InGaSe3 (R3c) was studied in PBE (remark: doubtful), where its electronic DOS in a window of about ±0.2 eV centered on the Fermi energy equals 0.032 states/eV per atom.
A nanosheet of SnNbS4 (P2/m, No. 10) (1 layer) was studied in LDA, where its electronic DOS in a window of about ±0.2 eV centered on the Fermi energy equals 0.462 states/eV per atom.
The (100) surface of AuTlSe2 (I-4m2) (9.1 Å film) was studied in PBEsol (remark: doubtful: the cells may differ in a second way, such as a distortion that only some of them made, so their differences needn't come from the stated change), where its electronic DOS in a window of about ±0.2 eV centered on the Fermi energy equals 0.347 states/eV per atom.
Within PBEsol, a slab model of the (11-20) surface of ScB2 (scandium diboride) (about 11 Å thick, with Al for the outermost Sc) is found to have an electronic DOS in a window of about ±0.2 eV centered on the Fermi energy of 0.264 states/eV per atom.
PtRu(100) surface (Pmn2_1, No. 31) (5.4 Å film) was studied in PBEsol, where its electronic DOS in a window of about ±0.2 eV centered on the Fermi energy equals 1.550 states/eV per atom.
Mo4Ti(110) surface (I4/m, No. 87) (10.0 Å film) was studied in PBE, where its electronic DOS in a window of about ±0.2 eV centered on the Fermi energy equals 0.981 states/eV per atom.
A slab model of the (10-10) surface of In5Mg (about 10 Å thick ({11-20} on the underlying hexagonal axes), with Ag for the outermost In) was studied in PBE (remark: doubtful), where its electronic DOS in a window of about ±0.2 eV centered on the Fermi energy equals 0.310 states/eV per atom.
Within optB86b-vdW, rock-salt indium(III) nitride(110) surface (Fm-3m, No. 225) (6.6 Å film) is found to have an electronic DOS in a window of about ±0.2 eV centered on the Fermi energy of 0.194 states/eV per atom.
Within PBE+D3(BJ), a nanosheet of TaHfS2Se2 (Pm, No. 6) (1 layer) is found to have an electronic DOS in a window of about ±0.2 eV centered on the Fermi energy of 0.353 states/eV per atom.
A sheet of ZnGeSb2 (P-4m2) (2 layers) was studied in vdW-DF-cx, where its electronic DOS in a window of about ±0.2 eV centered on the Fermi energy equals 0.355 states/eV per atom.
Within PBE+D3(BJ), a (110) film of BaMg2N2 (about 11 Å thick (on the ordered crystal's own axes)) is found to have an electronic DOS in a window of about ±0.2 eV centered on the Fermi energy of 0.092 states/eV per atom.
Within PBEsol, the (100) surface of Au3CuSn4 (C2/m) (16.1 Å film) (remark: doubtful) is found to have an electronic DOS in a window of about ±0.2 eV centered on the Fermi energy of 0.447 states/eV per atom.
Within PBEsol, the (10-10) surface of NiAs-type VP (P63/mmc) (5.4 Å film) is found to have an electronic DOS in a window of about ±0.2 eV centered on the Fermi energy of 0.970 states/eV per atom.
L12 Fe3Pt (Pm-3m) was studied in vdW-DF-cx, where its electronic DOS in a window of about ±0.2 eV centered on the Fermi energy equals 1.075 states/eV per atom, its mean carrier speed at the Fermi energy equals 2.937 10⁵ m/s, its spin polarization near the Fermi level equals -65.47 % and its highest spin magnetic moment among all atomic sites equals 2.685 μ_B. Experimentally, Fe3Pt (Pm-3m) has an ordered moment of 2.7 μB (Cu3Au type, for Fe, 4.2 K, atomically ordered).
Within LDA, CSi3(11-20) surface (R3m, No. 160) (9.9 Å film) is found to have an electronic DOS in a window of about ±0.2 eV centered on the Fermi energy of 0.306 states/eV per atom.
1T-nickel ditelluride (P-3m1, No. 164) was studied in revPBE, where its electronic DOS in a window of about ±0.2 eV centered on the Fermi energy equals 0.532 states/eV per atom and its mean carrier speed at the Fermi energy equals 5.948 10⁵ m/s.
MgCa(11-20) surface (R-3m, No. 166) (7.4 Å film) was studied in AM05, where its electronic DOS in a window of about ±0.2 eV centered on the Fermi energy equals 1.045 states/eV per atom.
Within PBEsol, SnAg3 (Pmmn, No. 59) is found to have an electronic DOS in a window of about ±0.2 eV centered on the Fermi energy of 0.260 states/eV per atom.
Within PBEsol, GaRhTh(10-10) surface (P-62m, No. 189) (6.1 Å film) (remark: doubtful) is found to have an electronic DOS in a window of about ±0.2 eV centered on the Fermi energy of 0.680 states/eV per atom.
Within PBEsol, Al2NiNb (I-4m2, No. 119) is found to have an electronic DOS in a window of about ±0.2 eV centered on the Fermi energy of 0.872 states/eV per atom and a mean carrier speed at the Fermi energy of 2.959 10⁵ m/s.
Within PBE, Al2CuRu (Cmme, No. 67) is found to have an electronic DOS in a window of about ±0.2 eV centered on the Fermi energy of 0.491 states/eV per atom.
Within r²SCAN+D3(BJ), hexagonal antiperovskite Ba3NaN(11-20) surface (12.5 Å film) is found to have an electronic DOS in a window of about ±0.2 eV centered on the Fermi energy of 0.760 states/eV per atom.
NiCo2Si6(11-20) surface (P-3m1, No. 164) (7.5 Å film) was studied in rev-vdW-DF2, where its electronic DOS in a window of about ±0.2 eV centered on the Fermi energy equals 0.531 states/eV per atom.
Within PBE, Pb4Pt(100) surface (P4/nbm, No. 125) (13.4 Å film) is found to have an electronic DOS in a window of about ±0.2 eV centered on the Fermi energy of 0.548 states/eV per atom.
Within r2SCAN, NiRuSi2(110) surface (P4/mmm, No. 123) (8.2 Å film) is found to have an electronic DOS in a window of about ±0.2 eV centered on the Fermi energy of 0.522 states/eV per atom.
Within PBEsol, ω-zirconium(0001) surface (P6/mmm, No. 191) (14.5 Å film) is found to have an electronic DOS in a window of about ±0.2 eV centered on the Fermi energy of 1.098 states/eV per atom.
A nanosheet of NbScS4 (P2/m, No. 10) (1 layer) was studied in PBE, where its electronic DOS in a window of about ±0.2 eV centered on the Fermi energy equals 0.101 states/eV per atom.
PtCo(001) surface (P2/m, No. 10) (19.4 Å film) was studied in PBEsol, where its electronic DOS in a window of about ±0.2 eV centered on the Fermi energy equals 1.135 states/eV per atom, its spin polarization near the Fermi level equals -58.46 % and its highest spin magnetic moment among all atomic sites equals 1.925 μ_B.
Within PBEsol, a slab model of the (110) surface of AgNi (about 8 Å thick) is found to have an electronic DOS in a window of about ±0.2 eV centered on the Fermi energy of 1.419 states/eV per atom, a spin polarization near the Fermi level of -72.03 % and a highest spin magnetic moment among all atomic sites of 0.469 μ_B.
A (110) film of Al2Cu (about 12 Å thick) was studied in revPBE, where its electronic DOS in a window of about ±0.2 eV centered on the Fermi energy equals 0.344 states/eV per atom.
A slab model of the (100) surface of MoTaGe2Si2 (about 8 Å thick (on the ordered crystal's own axes), with C for the outermost Ge) was studied in PBEsol, where its electronic DOS in a window of about ±0.2 eV centered on the Fermi energy equals 0.520 states/eV per atom.
IrRuGe2 (Pmn2_1, No. 31) was studied in PBEsol, where its electronic DOS in a window of about ±0.2 eV centered on the Fermi energy equals 0.356 states/eV per atom.